{"formula": "Pt at the coincidence interface of Cu(111) with N-terminated TiN(111)", "case": "one solute atom per 0.66 nm², matched at 4:3 surface cells, rotated by 30°, TiN strained by -2.4% and -2.4%", "xc": "DFT-r2SCAN", "remark": "not checked against measurements; an idealized interface, with no sites tried inside the TiN", "free-surface segregation energy from a substitutional site in bulk Cu (negative if bound) (solute on the Cu fracture surface) [eV]": -0.17}
{"formula": "P at the Σ5 (210)[001] symmetric tilt grain boundary in fcc Cu", "case": "one solute atom per 0.86 nm²", "xc": "DFT-r2SCAN", "remark": "not checked against measurements", "free-surface segregation energy from a substitutional site in bulk Cu (negative if bound) (solute left where the cleavage finds it) [eV]": -1.53}